{"compound": "ordered W0.5Mo0.5S1.5Te0.5", "system": "isolated sheet", "method": "HSE06@PBE", "remark": "doubtful", "ionization energy [eV]": 6.09}
{"compound": "trigonal ordered In0.5Ga0.5Sb", "space_group": "P3m1, No. 156", "system": "(11-20) surface, 6.7-Å-thick slab", "method": "PBE", "electron affinity [eV]": 4.38}
{"compound": "trigonal PtCrSe4", "space_group": "P-3m1, No. 164", "system": "antimony substituting for selenium (Sb_Se) (next to 3 Cr), 1 out of 16", "method": "LDA", "remark": "doubtful: it includes the strain energy of another functional's geometry", "substitution energy [eV]": 0.78}
{"compound": "CoIrNi2Si4", "space_group": "P21/m", "method": "PBE", "density of states within about 0.4 eV of the Fermi level [states/eV per atom]": 0.349}
{"compound": "2H-gallium antimonide", "system": "(10-10) surface, 11.4-Å-thick slab", "method": "r2SCAN", "ionization energy [eV]": 4.66, "experiment": "GaSb (F-43m): ionisation energy 4.91 eV"}
{"compound": "CaF2-type nickel disilicide", "system": "neutral nickel-on-silicon antisite (Ni_Si), cell size N_atoms = 24", "method": "PBEsol", "density of states within about 0.4 eV of the Fermi level [states/eV per atom]": 0.305}
{"compound": "alpha-silicon nitride", "system": "oxygen substituting for nitrogen (O_N) (site 4 of 4), 1 out of 16", "method": "r2SCAN", "remark": "doubtful: it includes the strain energy of another functional's geometry", "substitution energy [eV]": 1.74}
{"compound": "cubic SnOS", "space_group": "P213, No. 198", "method": "revTPSS", "computed widest gap near the Fermi level [eV]": 0.353, "computed gap between filled and empty levels [eV]": 0.353}